DFT results

| Formula | Functional | Remark | Result |
|---|---|---|---|
| a-In0.82Zn0.12W0.06Ox | DFT-r2SCAN | a learned potential made the glass | zero-frequency dielectric constant 17.0 |
| amorphous Sb18Ge16Se55Te11 | r2SCAN+rVV10 | a learned potential made the glass | density (d) 4.778 g/cm^3; modulus of elasticity in tension 16.5 GPa; CN_avg 2.52; avg. bond length 2.526 angstrom; energy of formation from the elements -0.163 eV per atom |
| amorphous Al59Si30La11 oxide | DFT-r2SCAN | a learned potential made the glass | zero-frequency dielectric constant 8.84 |
| amorphous silicon strontium yttrium calcium oxynitride (Si0.53Sr0.21Y0.19Ca0.07O1.243N0.255) | DFT-r2SCAN | a learned potential made the glass | zero-frequency dielectric constant 10.8 |